DFT results

tetragonal AgAlSnSe4 [I-4] by r2SCAN → theoretical energy band gap 1.6 eV [expt.: AgAlSnSe4 (tetragonal): band gap = 1.85 eV]
tetragonal CdIn2Se2S2 [P-42m] by DD-r2SCANH with spin-orbit coupling → theoretical energy band gap 2.2 eV [expt.: CdIn2Se2S2 (phase not stated): band gap = 1.95 eV (298 K)]
monoclinic ordered Cd0.5Zn0.5Te0.75Se0.25 [C2] by strained cells' levels (r2SCAN, without spin-orbit coupling) → deformation potential constant for holes 2.1 eV
Cu2In2SiS6 [Cc] by strained cells' stresses (r2SCAN) → longitudinal elastic modulus (AMSET input) 85 GPa
cuprite Cu2O by r2SCAN → theoretical energy band gap 0.8 eV [expt.: band gap = 2.02 eV]
chalcopyrite AgInS2 [I-42d] by r2SCANh → theoretical energy band gap 1.5 eV [expt.: band gap = 1.87 eV (chalcopyrite, direct)]
tetragonal CaZnBi2 [I4/mmm] by r2SCAN → atomic volume 28 Å³ per atom
Sr8Bi5As [I-4] by PBEsol → formation energy -0.9 eV per atom